First-principles data

crystal, symmetry, system, measured, functional, remark, result
vacancy-ordered double perovskite Cs2GeCl6, -, -, "formation enthalpy = -1451 kJ/mol (single crystal, 298 K)", PBEsol, -, ΔHf -1.5 eV atom⁻¹
RbIBrCl, R3m, -, -, WC, -, cell volume per atom 34 Å3/atom
Ag4Pd2Ca, I4/mmm, -, -, AM05, doubtful: it includes the strain energy of another functional's geometry, ΔHf -0.2 eV atom⁻¹
Ag2MgSiTe4, I-4, -, -, HSE06, -, frequency of the lowest Γ-point optical mode (negative values denote imaginary frequencies) 29.16 cm-1
Y2H2SeS3, Pm, -, -, rVV10, -, compression modulus 30 GPa
Al2Cu2NiIrAg2, P-4m2, -, -, LDA, doubtful: it includes the strain energy of another functional's geometry, ΔHf -0.1 eV atom⁻¹
HfTi, P4/mmm, -, -, HSE06, -, calculated band gap 0.0 eV
RbHS, P2_1/m, -, -, r2SCAN, -, density 2.469 g/cm3; nearest-neighbor distance averaged over all atoms 1.920 Å; lattice parameter along the a axis 4.588 Å; cell parameter along the b axis 5.141 Å; c-axis lattice parameter 6.899 Å; β angle of the conventional unit cell 101.5 °
Cu2Sr3BaO4Se2, I4mm, -, -, HSE06, -, calculated band gap 0.0 eV
Pb4CGe3, P-4m2, -, -, HSE06, -, mean density of states in a window of roughly ±0.2 eV centred on EF 0.213 states/eV per atom
AuGaSe2, P42/m, +2% biaxial strain in the (110) plane, -, PBEsol, -, frequency of the lowest Γ-point optical mode (negative values denote imaginary frequencies) 41.36 cm-1
Ag2AlBTe3Se, P1, -, -, r2SCAN, -, polycrystalline longitudinal sound velocity 3.790 km/s; aggregate shear-wave velocity VS 1.877 km/s; Debye temperature ΘD from the average sound velocity 211.7 K